First-principles data

Within DFT-r2SCAN, monoclinic barium iodate (Ba(IO3)2) (C2/c) is found to have an incompressibility of 26 GPa.
rhombohedral Bi2Sb2Te3 (R-3m) was studied in r2SCAN+rVV10, where its incompressibility equals 35 GPa.
Within DFT-r2SCAN, cubic BaPtGe (P213) is found to have an incompressibility of 73 GPa.
Within r2SCAN+rVV10, Na2Mg3F8 (Cmcm) is found to have an incompressibility of 72 GPa.
monoclinic Ba2NdAlO5 (P21) was studied in r2SCAN+rVV10, where its incompressibility equals 69 GPa.
cubic CdCr4Se8 (F-43m) was studied in DFT-r2SCAN, where its incompressibility equals 51 GPa.
Within DFT-r2SCAN, orthorhombic Tm6Pd2Al (Immm) is found to have an incompressibility of 68 GPa.
Within r2SCAN+U, monoclinic Sr2FeUO6 (P21/c) is found to have an incompressibility of 119 GPa.
B2 PdCu was studied in DFT-r2SCAN, where its incompressibility equals 174 GPa.
CaAl2Se2S2 (R-3m) was studied in r2SCAN+rVV10, where its incompressibility equals 36 GPa.
tetragonal SrLaCd (I4/mmm) was studied in DFT-r2SCAN, where its incompressibility equals 25 GPa.
Within DFT-r2SCAN, orthorhombic Mg2MnGa3 (Cmcm) is found to have an incompressibility of 63 GPa.
triclinic Cu2ZnSiSeS3 (P1) was studied in r2SCAN+rVV10, where its incompressibility equals 86 GPa.
monoclinic Cu2GeSeS2 (Cc) was studied in DFT-r2SCAN, where its incompressibility equals 77 GPa.
Within DFT-r2SCAN, rhombohedral Zr2Ir3In2 (R-3m) is found to have an incompressibility of 162 GPa.
monoclinic SrNiSn (P21/c) was studied in DFT-r2SCAN, where its incompressibility equals 47 GPa.
tetragonal Fe4CoSi (P4/mmm) was studied in DFT-r2SCAN, where its incompressibility equals 197 GPa.
Within DFT-r2SCAN, rhombohedral CdMn2SnO6 (R3) is found to have an incompressibility of 160 GPa.
Within r2SCAN+U, triclinic LaNiO2(O2) (P-1) is found to have an incompressibility of 111 GPa.
hexagonal W5N6 (P63/mcm) was studied in DFT-r2SCAN, where its incompressibility equals 353 GPa.
orthorhombic Au2InGe (Pmmn) was studied in DFT-r2SCAN, where its incompressibility equals 93 GPa.
Within DFT-r2SCAN, trigonal SnGe3O8 (P3221) is found to have an incompressibility of 33 GPa.
monoclinic RePd3 (C2/m) was studied in r2SCAN+rVV10, where its incompressibility equals 231 GPa.
monoclinic Hf2Ti3C4 (C2/m) was studied in DFT-r2SCAN, where its incompressibility equals 204 GPa.
Within r2SCAN+rVV10, tetragonal Li2SrGeTe4 (I-42m) is found to have an incompressibility of 30 GPa.
NdFe3(BO3)4 (R32) was studied in r2SCAN+U, where its incompressibility equals 178 GPa.
Within r2SCAN+U, LiTiF5 (C2/c) is found to have an incompressibility of 22 GPa.
monoclinic AgCuZrTe3 (C2/m) was studied in r2SCAN+rVV10, where its incompressibility equals 43 GPa.
Within DFT-r2SCAN, cubic Ti3AuO (Pm-3m) is found to have an incompressibility of 179 GPa.
Within DFT-r2SCAN, Y6In2C (Fm-3m) is found to have an incompressibility of 60 GPa.
trigonal dichromium carbide (Cr2C) (P-31m) was studied in DFT-r2SCAN, where its incompressibility equals 158 GPa.
hexagonal Hf3SiC2 (P63/mmc) was studied in DFT-r2SCAN, where its incompressibility equals 190 GPa.